First-principles data

## Au6Ag5Ge (space group Immm), neutral Ag antisite on the Au site (Ag(Au)) (next to 6 Ag, 4 Au and 2 Ge), 36-atom cell
PBEsol results
D(E) averaged from about 0.4 eV below to about 0.4 eV above EF: 0.308 states/eV per atom

## Cu5ZnO8 (space group F-43m), neutral Zn antisite on the Cu site (Zn(Cu)) (6-fold site), 28-atom cell
PBEsol results
remark: doubtful
D(E) averaged from about 0.4 eV below to about 0.4 eV above EF: 0.647 states/eV per atom
spin polarization around the Fermi energy: 3.99 %
total magnetization of the cell: 2.344 μ_B
highest spin moment of any atom: 0.704 μ_B

## NbIrCo2 (space group P4/mmm), Ni substituting for Co (Ni(Co)), 1 in 16
optPBE-vdW results
D(E) averaged from about 0.4 eV below to about 0.4 eV above EF: 0.864 states/eV per atom

## Y2Ni2Cu3 (space group C2/m), neutral vacancy on the Cu sublattice (V(Cu)) (6-fold site), 28-atom cell
PBEsol results
D(E) averaged from about 0.4 eV below to about 0.4 eV above EF: 0.621 states/eV per atom

## Ca2MgAl3 (space group R-3m), In substituting for Al (In(Al)), 1 in 24
LDA results
D(E) averaged from about 0.4 eV below to about 0.4 eV above EF: 0.542 states/eV per atom

## CaTaGe (space group P4/nmm), neutral C interstitial (C(i)), 24-atom cell
PBEsol results
D(E) averaged from about 0.4 eV below to about 0.4 eV above EF: 0.309 states/eV per atom

## CaPd2Ga3 (space group P6/mmm)
BEEF-vdW results
D(E) averaged from about 0.4 eV below to about 0.4 eV above EF: 0.433 states/eV per atom

## ordered Ta0.25Nb0.75As0.25P0.75 (space group Cm), neutral As antisite on the Nb site (As(Nb)) (site 1 of 6), 32-atom cell
r²SCAN+SOC results
D(E) averaged from about 0.4 eV below to about 0.4 eV above EF: 0.329 states/eV per atom

## Ag2CuGa2 (space group I4mm)
r2SCAN results
D(E) averaged from about 0.4 eV below to about 0.4 eV above EF: 0.303 states/eV per atom

## La3Pt2Si4 (space group C2/m), neutral Pt antisite on the Si site (Pt(Si)) (next to 2 Pt and 1 Si), 27-atom cell
r2SCAN results
D(E) averaged from about 0.4 eV below to about 0.4 eV above EF: 0.540 states/eV per atom

## WPt12Cu3 (space group P4/mmm), Ni substituting for Pt (Ni(Pt)) (site 5 of 5), 8.33% Ni
PBEsol results
D(E) averaged from about 0.4 eV below to about 0.4 eV above EF: 0.918 states/eV per atom
spin polarization around the Fermi energy: -4.86 %
total magnetization of the cell: 0.773 μ_B
highest spin moment of any atom: 0.434 μ_B

## FeGa (space group R-3m)
r²SCAN+rVV10 results
D(E) averaged from about 0.4 eV below to about 0.4 eV above EF: 0.442 states/eV per atom
spin polarization around the Fermi energy: -58.95 %
highest spin moment of any atom: 2.710 μ_B

## VTiTaC3 (space group P3m1), neutral vacancy on the C sublattice (v(C)) (next to 3 Ta and 3 Ti), 24-atom cell
TM results
D(E) averaged from about 0.4 eV below to about 0.4 eV above EF: 0.402 states/eV per atom

## BaSr8Ca4 (space group I4/m)
r²SCAN+SOC results
D(E) averaged from about 0.4 eV below to about 0.4 eV above EF: 1.225 states/eV per atom

## Ti2WIn (space group P4/mmm)
PBEsol results
D(E) averaged from about 0.4 eV below to about 0.4 eV above EF: 0.648 states/eV per atom

## β-MoB2 (space group R-3m), Mn substituting for Mo (Mn(Mo)), 1 in 8
r²SCAN+rVV10 results
D(E) averaged from about 0.4 eV below to about 0.4 eV above EF: 0.294 states/eV per atom

## AlW4 (space group I4/m)
HSE06 results
D(E) averaged from about 0.4 eV below to about 0.4 eV above EF: 0.356 states/eV per atom

## PtPS (space group P213)
r2SCAN results
D(E) averaged from about 0.4 eV below to about 0.4 eV above EF: 0.467 states/eV per atom

## LaYCd6 (space group P4/mmm)
HSE12 results
D(E) averaged from about 0.4 eV below to about 0.4 eV above EF: 0.303 states/eV per atom
G_VRH: 28.34 GPa
isotropic Young's modulus in the Voigt–Reuss–Hill (VRH) scheme: 73.20 GPa
C11: 102.3 GPa
C12: 29.44 GPa
C13: 45.72 GPa

## Ti3Se4 (space group P63/m), N substituting for Se (6-fold site), 12.5% N
LDA results
D(E) averaged from about 0.4 eV below to about 0.4 eV above EF: 0.588 states/eV per atom

## L12 MnPt3 (space group Pm-3m), Co substituting for Mn (Co(Mn)), 25% Co
HSE06 results
D(E) averaged from about 0.4 eV below to about 0.4 eV above EF: 0.562 states/eV per atom
spin polarization around the Fermi energy: 1.35 %
total magnetization of the cell: 18.59 μ_B
highest spin moment of any atom: 4.354 μ_B

## Y3AlC3 (space group Pmma), Sn substituting for Al, 1 in 4
r2SCAN results
D(E) averaged from about 0.4 eV below to about 0.4 eV above EF: 0.288 states/eV per atom

## NiAs-type AlP (space group P63/mmc), Ir substituting for Al, 1 in 24
rev-vdW-DF2 results
D(E) averaged from about 0.4 eV below to about 0.4 eV above EF: 0.164 states/eV per atom

## Au2ZnGa2 (space group P63/mmc)
HSE06 results
D(E) averaged from about 0.4 eV below to about 0.4 eV above EF: 0.320 states/eV per atom

## TaNbW2 (space group F-43m)
LDA results
D(E) averaged from about 0.4 eV below to about 0.4 eV above EF: 0.673 states/eV per atom
G_VRH: 90.61 GPa
isotropic Young's modulus in the Voigt–Reuss–Hill (VRH) scheme: 244.4 GPa
C11: 427.2 GPa
C12: 190.1 GPa
C44: 75.61 GPa

## Y2IrAl3 (space group P63/mmc)
HSEsol results
D(E) averaged from about 0.4 eV below to about 0.4 eV above EF: 0.291 states/eV per atom

## Ni2PdSn4 (space group P1)
r2SCAN results
D(E) averaged from about 0.4 eV below to about 0.4 eV above EF: 0.402 states/eV per atom
E_mix (ref. Ni3Sn4 and Pd3Sn4, both C2/m): 13.24 meV atom⁻¹

## Nb2Ta2VAl (space group C2/m)
WC results
D(E) averaged from about 0.4 eV below to about 0.4 eV above EF: 0.987 states/eV per atom

## YMgZn11 (space group P1), close pair
r2SCAN results
D(E) averaged from about 0.4 eV below to about 0.4 eV above EF: 0.227 states/eV per atom

## CaAg2Ga2 (space group I4/mmm), Sn substituting for Ga (Sn(Ga)), 1 in 18
PBEsol results
D(E) averaged from about 0.4 eV below to about 0.4 eV above EF: 0.475 states/eV per atom

## GaAl5 (space group P-3m1)
SCAN results
D(E) averaged from about 0.4 eV below to about 0.4 eV above EF: 0.391 states/eV per atom

## CaTi2Ir2 (space group I4/mmm), neutral vacancy on the Ca sublattice (V(Ca)), 25-atom cell
r²SCAN+SOC results
D(E) averaged from about 0.4 eV below to about 0.4 eV above EF: 0.640 states/eV per atom